Simulation summary

compound & symmetry & method & lowest optical-branch frequency at the BZ center (negative for an imaginary mode) [1/cm] \\
\hline
Ti2Ta5 & I4/mmm, No. 139 & EAM (force field) & 62.31 \\